Calculated properties

With HISS, we obtain for a near-interface carbon interstitial in SiO2/4H-SiC(1-100) (depth 6.2 Å on the 4H-SiC side of interface 2, 1-C/2-Si bonded at q = +2, 4-fold Si bonded at q = -2) (remark: one site in one model; its depth differs with its charge; the same calculation in HSE06 missed its lab check) an effective correlation energy U (charge 0) of 1.10 eV.